First-principles data

| compound | case | functional | remark | transition level above valence band of Si0.75Ge0.25 (0/-1) [eV] | transition level above valence band of Si0.75Ge0.25 (-1/-2) [eV] |
|---|---|---|---|---|---|
| a Si vacancy near the interface of SiO2 on Si0.75Ge0.25(001) strained to Si | 8.9 Å into the Si0.75Ge0.25 from interface 2, at a site bonded to 1 Ge + 3 Si | TASK | one site in one model; a nearby site is lower; a lower state of another sort isn't counted; not converged with the cell's size; the same calculation in HSE06 missed its lab check | 0.20 | 0.45 |